At the r2SCAN level, a (0 1 0)-oriented surface of Ti5TaCo6 [Cmmm] (6.3 Å film) (remark: doubtful) shows an E_surf of 2.31 J/m².
According to rev-vdW-DF2, a (0 1 0)-oriented surface of Ge5S2Se2Te [Cm] (3.9 Å film) has an E_surf of 0.35 J/m².
At the r2SCAN level, a (1 0 0)-oriented surface of Mg6RhAg [I4/mmm] (11.4 Å film) shows an E_surf of 0.99 J/m².
According to MACE-MPA-0 (machine-learned potential), a (0 1 0)-oriented surface of Sr5Si4 [C2/m] (4.8 Å film) has an E_surf of 0.55 J/m².
At the LDA level, a (1 1 0)-oriented surface of Fe2PtAl3 [P4/mmm] (8.2 Å film) (remark: doubtful: it includes the strain energy of another functional's geometry) shows an E_surf of 2.33 J/m².
At the r2SCAN+D3(BJ) level, a (1 1 0)-oriented surface of Sr3Bi2O [Cmcm] (7.5 Å film) shows an E_surf of 0.80 J/m².
At the HSE06 level, the (010) surface of MgZnSe2 [Pna21] (8.2 Å film) shows an E_surf of 0.37 J/m².
At the r2SCAN level, a (1 1 1)-oriented surface of Sc3Sn [Pm-3m] (10.3 Å film) (remark: doubtful: it includes the strain energy of another functional's geometry) shows an E_surf of 1.09 J/m².
According to SevenNet-l3i5 (machine-learned potential), a (1 0 0)-oriented surface of Cu7Al3 [C2/m] (6.4 Å film) has an E_surf of 1.63 J/m².
At the vdW-DF2 level, a (1 0 0)-oriented surface of CaMgCu [Pbcm] (5.7 Å film) (remark: doubtful: it includes the strain energy of another functional's geometry) shows an E_surf of 0.81 J/m².
According to HSE06, a (0 1 0)-oriented surface of WHg2TlF6 [Immm] (7.8 Å film) (remark: doubtful: it includes the strain energy of another functional's geometry) has an E_surf of 0.01 J/m².
At the MACE-MPA-0+D3(BJ) (machine-learned potential) level, a (0 1 0)-oriented surface of LiTaO3 (lithium tantalate) [Cmcm] (11.3 Å film) shows an E_surf of 2.87 J/m².
According to HSE06, a (0 1 0)-oriented surface of BaScAuTe3 [P21/m] (13.0 Å film) has an E_surf of 0.41 J/m².
At the PET-OMat-S (machine-learned potential) level, the (110) surface of MgVCo2 [P4/mmm] (4.0 Å film) shows an E_surf of 1.80 J/m².
According to optB88-vdW, a (1 1 0)-oriented surface of RuRh4Al5 [P4/mmm] (4.2 Å film) (remark: doubtful: it includes the strain energy of another functional's geometry) has an E_surf of 2.20 J/m².
According to PET-OMat-S (machine-learned potential), the (11-20) surface of FeCoNi2 [P-3m1] (4.9 Å film) has an E_surf of 2.42 J/m².